Simulation summary

tantalum niobium tungsten sulfide (TaNbW2S8) (Pmm2), +4.5% (010) biaxial strain by PBE+D3(BJ) → theoretical band gap 0.00 eV
gallium aluminum antimonide (GaAlSb2) (Cm) by PBEsol → volume 28.8 A^3/atom
rocksalt LiCl by GLLB-SC → average electron effective mass 0.49 m_e
cesium indium oxide (CsInO2) (P63/mmc), at 4 GPa by PBEsol → volume 16.1 A^3/atom
cubic SrTiO3 (Pm-3m), at 4.5 GPa by PBEsol (remark: doubtful) → direction-averaged hole mass mh (harmonic mean) 1.094 m_e
zirconium hafnium carbide (Zr2HfC3) (I4/mmm), in the unit cell of Zr2TaC3 by LDA → electronic density of states near the Fermi level (within about 0.2 eV) 0.141 states/eV per atom
VOBr, two-dimensional crystal by HSE06 → largest local magnetic moment (spin contribution) 1.884 μB
W3Mo2N5 (P-6m2), -0.8% uniaxial strain along [11-20] by LDA → electronic density of states near the Fermi level (within about 0.2 eV) 0.542 states/eV per atom